otherwise H-terminated Si(110), gain peak (mostly the Si-H stretch of SiH bonded to three Si) in the infrared difference spectrum (after less before, reacting groups only, field normal to the surface, 20 cm-1 line width) of the step AsH3(g) → AsH2* + H* (at two bonded surface atoms (bare Si and bare Si)), cell area 1.3 nm² by r2SCAN+rVV10 (remark: the product may have lower forms) → harmonic wavenumber 2166 cm-1